A C(Al)-V(Al) pair in α-Al2O3 (space group R-3c) (charge +3, C3 symmetry, local vibrational mode: the 2nd highest of 2, mostly of atoms other than the defect's C) was studied in r2SCAN meta-GGA (remark: its lab check passed, but had no case like this; the ground state's spin is unsure), where its harmonic vibrational frequency equals 1093 cm⁻¹.
Within DFT (PBEsol), the band of the bend of SiH bonded to two Cl and Ge (the higher in wavenumber of 2 such; one mode per cell) at the reacting site after the step SiH2Cl2(g) → SiHCl2* + H* (at the two atoms of one dimer (bare Ge and bare Ge)) on bare Ge(001)-2×1 (computational cell 2.6 nm² in area) (remark: the product may have lower forms) is found to have a harmonic frequency of 735 cm⁻¹.
Within DFT (PBEsol), the band of the torsion of CH3 bonded to three Mo (one mode per cell) at the reacting site after the step InMe3 → InMe2* + Me* on clean Mo(110) (computational cell 1.1 nm² in area) (remark: such values missed their lab check in r2SCAN+rVV10; the product may have lower forms) is found to have a harmonic frequency of 492 cm⁻¹.
Within r2SCAN+rVV10, the band of the Hf-N stretch of NH2 bonded to Hf (mixed with the motion of the slab's own bonds; one mode per cell) at the reacting site after the step N-H* + N-Hf(NH2)3* → (N)2Hf(NH2)2* + NH3 (earlier: HfCl4 binds at N-H and loses Cl as HCl, then NH3 replaces the grafted group's Cl with NH2, releasing HCl (three times)) on β-Si3N4(0001) with 6.0 NH2 and 6.0 NH per nm² (1.5 nm² cell) (remark: such values missed their lab check in r2SCAN+rVV10; the product may have lower forms; less sure, as it couples to atoms that were held) is found to have a harmonic frequency of 578 cm⁻¹.